Computed values

ScInN2 (space group R-3m) was studied in r2SCANh, where its calculated maximum gap around the Fermi energy equals 3.030 eV and its calculated occupied-unoccupied gap equals 3.030 eV.
The (110) surface of RuIr (space group P4/mmm) (5.7 Å film) was studied in PBE, where its work function equals 5.12 eV.
Within PBEsol, a neutral Si vacancy (4-fold site) in SrTiSi2 (space group Pmc21) (32-atom cell) is found to have an average outward displacement of the defect's nearest neighbors of -0.072 angstrom and a displacement d_max of the most displaced host atom of 0.108 angstrom.
Within PBEsol, a (10-10)-oriented ordered Mg0.5Zn0.5O surface (space group R-3m) (3.5 Å thick layer) is found to have an ionization potential of 5.47 eV.
The (100) surface of Zn6SeTe5 (space group C2) (19.1 Å film) was studied in PW91, where its ionization potential equals 5.19 eV.
Within AM05, a (10-10)-oriented NbReSi surface (space group P-62m) (6.0 Å thick layer) (remark: doubtful: it includes the strain energy of another functional's geometry) is found to have a specific surface energy of 3.14 J m-2.
Within PBE, Pb substituting for Li in NaLiNb2O6 (space group R3) (1 in 4) (remark: doubtful) is found to have a substitution energy of 3.15 eV.
A neutral Se vacancy (site 2 of 3) in NbMoSe3Te (space group P3m1) (24-atom cell, from the pure elements) was studied in MACE-MPA-0 (machine-learned potential) (remark: doubtful: it includes the strain energy of another functional's geometry), where its formation energy E_f equals 2.52 eV.
Within TPSS, Ba2WTeO8 (space group I-4) (remark: doubtful) is found to have a directionally averaged hole effective mass (harmonic mean) of 4.275 m0.
Within r2SCAN, Ti4Ta2NbMoC8 (space group Pm) is found to have a formation energy of -0.81 eV/atom.
Mercury on the aluminum site (site 2 of 2) in Li3AlH6 (space group R-3) (substitution level 1/4) was studied in HSEsol, where its calculated maximum gap around the Fermi energy equals 2.595 eV, its calculated occupied-unoccupied gap equals 0.000 eV, its net μ_spin per cell equals 0.995 μ_B and its largest on-site spin moment equals 0.103 μ_B.
Within LDA, Fe2CoPd (space group P4/mmm) is found to have a density of states within about 0.2 eV of the Fermi energy of 0.769 states/eV per atom, a Fermi velocity averaged over the Fermi surface of 3.228 10⁵ m/s, a spin polarisation of the electronic states near the Fermi level of -60.98 % and a largest on-site spin moment of 2.812 μ_B.